Simulation summary

compound & space group & case & theory & remark & result \\
\hline
amorphous SiO₂ surface with OH at an areal density of 4.1 nm⁻² & - & N atom (in a molecule with no bond to the surface; bonded to N and C; accepting an H bond from O) of intact adsorbed benzotriazole, at a coverage of 0.69/nm² & PBEsol ΔSCF on r2SCAN+rVV10 geometries & not checked against measurements; one small patch, and a learned potential made the glass; the surface is metastable, as it has a lower form & core-level N 1s binding-energy shift (relative to N bonded to N and C in gaseous benzotriazole) 0.27 eV \\
extra Mg atom in fluorosilicate glass (SiOF) with 7% F & - & energetically preferred site of each cell, arithmetic mean over cells & HSE06 on r2SCAN geometries & not checked against measurements; the glass is a bond-switching model & (0/2+) CTL above the VBM 4.59 eV \\
the reaction CH3OH* → CH3* + OH* on Si-terminated tetragonal WSi2(112) & - & - & optB88-vdW//rev-vdW-DF2 & not checked against measurements & ΔE_rxn (species adsorbed separately) -2.35 eV \\
CaF2(111) & - & reaction Ca* + 2 F* + CH4(g) → Ca vacancy + CaF(CH3)(g) + HF(g) at a top Ca atom (originally bonded to 7 F), 1.52 nm² cell & ωB97M-V//r2SCAN+rVV10 & r2SCAN+rVV10 missed its lab check on which materials etch & energy of the overall reaction per atom removed 9.32 eV \\
W-doped β-Ga₂O₃ (C2/m, 4.17% of Ga sites substituted, 1.6×10²¹ cm⁻³) & - & neutral impurity under periodic boundary conditions, site surrounded by 6 O, site-symmetry group m (Cs), cell held at the undoped r2SCAN lattice, without spin-orbit coupling & HSE06 on r2SCAN geometries & not checked against measurements & proportion of the CBM wavefunction residing on W 2.8 %; difference in conduction band edge energy between spin channels (minority minus majority) 0.009 eV \\
tetragonal (P42/nmc) phase of HfO₂ doped with Ca on 3.12% of cation sites, with 1.56% of the O sites vacant for charge compensation & - & Hf₃₁CaO₆₃ SQS supercell, one configuration, matched to the polar phase's (111) plane at -2% biaxial strain, own lowest-energy orientation & LDA & the same calculation in r2SCAN+rVV10 missed its lab check; the tetragonal cell is distorted, and is tetragonal only on average & ΔE vs. polar Pca21 film 22.2 meV per formula unit \\
amorphous SiO₂ capped with amorphous HfO₂ & - & Si atom (bonded to 3 O at 1.66 to 1.70 Å and 1 Hf at 2.86 Å; 1.4 Å from the defect's centre; 0.9 Å into the amorphous SiO2 from the interface) at an O vacancy (charge 0; 0.3 Å into the amorphous HfO2 from the interface) in a stack & r2SCAN ΔSCF on HSE06 geometries & atoms' shifts narrowly missed their lab check; one small model of the interface; the frozen core made Si's shifts 12% too large in test molecules & silicon 2p binding energy minus its average over the interior of the amorphous SiO₂ lacking the defect -1.74 eV \\
gas-phase reaction cyclo[C(CHCH3)CHCHCHCH] → cyclo[C(CHCH2)CHCHCHCH] + H & - & - & a collision-limit estimate on ωB97M-V//PBE0-D3(BJ) with Lindemann falloff & not checked against measurements & upper bound on the rate constant as log10(k/s⁻¹), 300 °C, 100 Pa N₂ -13.4 \\
gas-phase DEA channel Co(PF₃)₃ + e⁻ → Co(PF₃)₂⁻ + PF₃ & - & - & B2GP-PLYP-D3(BJ)//ωB97X-D3(BJ) & not checked against measurements; the double hybrid and the other functionals disagree; spin-contaminated; a ground state's spin is unsure & thermodynamic threshold energy at 0 K 1.10 eV \\
free pair of neutral silver and iridium atoms & - & lowest electronic state found, relative to the separated-atom limit & scalar-relativistic LDA & not checked against measurements; lacks spin-orbit coupling, which matters here & interaction energy at a separation of 1.1 Å 164.7 eV; interaction energy at a separation of 1.2 Å 104.5 eV; interaction energy at a separation of 1.3 Å 66.05 eV; interaction energy at a separation of 1.4 Å 41.33 eV; interaction energy at a separation of 1.5 Å 25.42 eV; interaction energy at a separation of 1.6 Å 15.17 eV \\
amorphous In-Ga-Zn oxide (In:Ga:Zn = 1:2:1) & - & O atom (bonded to 2 In and 1 Ga; 3.96 Å from the defect) at an O vacancy holding one H (charge -1; as H on metal; the missing O was bonded to 2 In and 1 Ga; nearest metals Ga at 1.6 Å, In at 1.9 Å, In at 2.3 Å, In at 3.2 Å and Zn at 3.3 Å) & r2SCAN & not checked against measurements; a learned potential made the glass; metals trap two of the electrons, and in HSE06 such forms are almost never as stable as charge +1; without the cell's charged background, about 0.2 eV higher per unit of positive charge; with the core hole its sign may differ & O 1s binding energy shift in the initial-state approximation, relative to the O mean in the pristine film -0.52 eV; defect-induced initial-state shift in the O 1s binding energy of the same atom 0.14 eV \\
the gas-phase dissociation MgF(NH2)⁻ → MgF + NH2⁻ & - & - & ωB97M-V//ωB97X-D3(BJ) & not checked against measurements & dissociation energy at 0 K 3.23 eV \\
amorphous InGaZnO4 (cooled at 3 K/ps) & - & O atom (bonded to 1 In, 1 Ga and 2 Zn at 1.84 to 2.24 Å), defect-free, quenched sample 3 & r2SCAN & such values missed their lab check; a learned potential made the glass & ¹⁷O quadrupole coupling constant (C_Q) -2.82 MHz; EFG tensor asymmetry 0.49 \\
Ti(CH₃)Cl₃* -> Ti(CH₂)Cl₃* + H* on γ-TiAl(110) with Al termination & - & - & harmonic transition-state theory on r2SCAN+rVV10//rev-vdW-DF2 & the same calculation in rev-vdW-DF2 missed its lab check on barriers; the slab's lower magnetic state isn't used & log10 of the forward rate coefficient in s⁻¹ at 200 °C -1.0; log10 of the forward rate coefficient in s⁻¹ at 300 °C 1.5; log10 of the forward rate coefficient in s⁻¹ at 400 °C 3.2; common logarithm of the rate constant of the back reaction in s⁻¹ per site, at 300 °C and unit coverages 0.8; log10 of the reaction probability per gas-surface collision at 300 °C 0.0 \\
free pair of neutral oxygen and calcium atoms & - & lowest electronic state found, relative to the separated-atom limit & scalar-relativistic PBE0 & not checked against measurements & interaction energy at a separation of 0.1 Å 11712.2 eV; interaction energy at a separation of 0.125 Å 8215.4 eV; interaction energy at a separation of 0.15 Å 6049.3 eV; interaction energy at a separation of 0.2 Å 3551.3 eV; interaction energy at a separation of 0.25 Å 2226.6 eV; interaction energy at a separation of 0.3 Å 1475.9 eV \\
TiZrPb₂O₆ & R3m, no. 160 & Ru interstitial (Ruᵢ), each chemical potential set to the energy per atom of the pure element & r2SCAN with HSE06 band edges & a lower state may be missing; not checked against measurements & defect formation energy E^f for a mid-gap Fermi level 2.28 eV; stable charge state q at midgap EF 2 e \\
the intermediate in the aqueous oxidation of the Si-Ge bond of Si(GeH3)2F-GeH3 (a cluster model of SiGe) by H2O2 & - & 3 further explicit waters, etchant at 1 mol/L, multistep oxidation; at this point: adduct & ωB97M-V/SMD//B3LYP-D4 & - & bond order (Wiberg) of the Si–Ge linkage to the departing fragment 0.94; central Si atomic charge (IAO) 0.72 e; IAO charge on the leaving Ge 0.19 e; Wiberg bond index of the newly formed Si–O bond 0.41 \\
a 4-atom Ir cluster on W(110) & - & lowest heaped or upright form & r2SCAN+rVV10 & - & shortest intracluster Ir–Ir distance 2.50 Å; minimum distance to surface W atoms 2.43 Å; cluster charge by Bader (QTAIM) partitioning -2.30 e; Hirshfeld-partitioned net spin moment on the supported cluster 0.0 μ_B; cluster–substrate binding energy excluding the relaxation of the detached cluster (positive = bound) 17.21 eV \\
elementary step Mo(CO)₆* → Mo(CO)₅* + CO* on Mo(110) in the presence of 9.1 preadsorbed CO per nm² & - & supercell area of 1.75 nm² & harmonic transition-state theory on RPBE//rev-vdW-DF2 & may be too fast, as any rise to the separated fragments isn't counted; the reactant is unbound in this method, so this means little & log10 of the forward rate coefficient in s⁻¹ at 200 °C 8.1; log10 of the forward rate coefficient in s⁻¹ at 300 °C 9.0; log10 of the forward rate coefficient in s⁻¹ at 400 °C 9.7 \\
gas-phase reaction Al(CH3CH(CH3)O)(CH3)2 + HOSiH2OSiH2OH → Al(OSiH2OSiH2OH)(CH3CH(CH3)O)(CH3) + CH4 & - & second reactant: a molecular model of a pair of neighbouring silanols; surface modeled: silica & transition-state theory with Eckart tunneling on ωB97M-V//ωB97X-D3(BJ) & not checked against measurements; a proton relay through the neighboring OH wasn't searched, and can be far lower; overstated, as the saddle lies below the reactants & base-10 logarithm of the high-pressure-limit probability of reaction per collision at 100 °C -1.2; base-10 logarithm of the high-pressure-limit probability of reaction per collision at 200 °C -2.7; base-10 logarithm of the high-pressure-limit probability of reaction per collision at 300 °C -3.7; base-10 logarithm of the high-pressure-limit probability of reaction per collision at 400 °C -4.4 \\
L21 InZrAu₂ & - & - & PBEsol + Boltzmann transport with electron-phonon scattering & the same calculation in r2SCAN missed its lab check on Hall coefficients for a constant mean free path & ordinary low-field Hall coefficient RH at 295 K (negative for electrons) -4.56 ×10⁻¹⁰ m³/C; Hall mobility limited by electron-phonon scattering at T = 295 K 19 cm²/Vs \\
clean Si(001)-2×1 & - & reaction SiH4(g) → SiH3* + H* (dissociative adsorption) at the two atoms of one dimer (bare Ge and bare Ge), 2.36 nm² cell & HSE06-D3(BJ)//r2SCAN+rVV10 & not checked against measurements & adsorption energy before reaction (negative if bound) -0.53 eV; reaction energy from separated reactants to product -1.71 eV \\
one F atom replacing one O atom in amorphous In-Ga-Zn oxide (In:Ga:Zn atomic ratio 2:1:2) & - & O site coordinated by one Ga (1.94 Å), two Zn (1.98, 1.99 Å) and one In (2.22 Å) in the pristine host, Fermi level at CBM, relative to ½F₂ and ½O₂ & HSE06 & a learned potential made the glass; not checked against measurements; one site in one model & formation energy in charge state +1 -0.69 eV \\
AlCl₃/θ-TaN(0001) with a full monolayer of NH on the next-layer N positions & - & not dissociated, surface concentration 1.12E14 cm-2 & r2SCAN+rVV10 & an idealized termination; a bond of the surface opens & energy cost of deforming the surface to its adsorbed geometry 1.50 eV; E_def(adsorbate) 1.48 eV; E_int between the deformed adsorbate and surface -5.04 eV; nonlocal dispersion component of E_ads -0.48 eV; adsorption ΔZPE 0.03 eV; highest harmonic vibrational frequency of the adsorbate 461 1/cm \\